rhombohedral barium metatitanate, Cd_Ti defect by HSE06 (remark: the host's gap is unsure) → (0/-2) thermodynamic transition level above the valence band edge 0.93 eV, (0/-2) thermodynamic transition level below the conduction band edge 3.23 eV
an O dangling bond (backed by one Si) with added H near the interface of amorphous SiO2 on monolayer MoS2, 1.1 Å into the amorphous SiO2 from interface 1 by HISS (remark: one site in one model; shallow levels aren't counted; a lower structure may be missing) → most stable charge state from VBM to CBM of ML MoS2 0.00 e
Zn0.67Mg0.33O:In with compensating cation vacancies, layered hexagonal with the layers fixed flat, cation-site fractions 12.5% In and 6.25% vacant, stress-free, one quasi-random Zn23Mg16In6O48 cell by HSE06 on r2SCAN+rVV10 geometries (remark: this method missed its lab check) → theoretical band gap E_g (counting any defect levels) 2.76 eV
aniline adsorbed on bare diamond(100), with symmetric dimers (2×1), coverage 0.99 per nm², intact by r2SCAN+rVV10 → shortest interfacial C–C bond (adsorbate–surface) 1.54 Å, largest Δd(C-C) on adsorption 0.180 Å, largest change in C-N bond length on adsorption -0.010 Å, largest change in C-H bond length on adsorption 0.010 Å